ordered Sn0.25Ge0.75 (No. 156), +0.5% biaxial strain in the (11-20) plane / revPBE+D3(BJ) / N(E) within ~0.2 eV of EF: 0.069 states/eV per atom